LDA gives MnN₂Se₂ (space group P-3m1, no. 164) an average DOS within approximately ±0.2 eV of the Fermi level of 0.265 states/eV per atom, a spin polarization near EF of -47.37 % and a highest spin magnetic moment among all atomic sites of 2.792 Bohr magnetons. r2SCAN predicts that Co₂FeGe₄ (space group C2/m, no. 12) (+2.4% biaxial strain in the (001) plane, other dimensions held) has an average DOS within approximately ±0.2 eV of the Fermi level of 0.340 states/eV per atom, a spin polarization near EF of -21.72 % and a highest spin magnetic moment among all atomic sites of 1.424 Bohr magnetons. r2SCAN-L predicts that BiCoSr₂O₆ (space group I4/m, no. 87) has an average DOS within approximately ±0.2 eV of the Fermi level of 0.454 states/eV per atom and a highest spin magnetic moment among all atomic sites of 0.006 Bohr magnetons. HISS gives Ag₃IrSr₄ (space group R-3m, no. 166) an average DOS within approximately ±0.2 eV of the Fermi level of 0.433 states/eV per atom.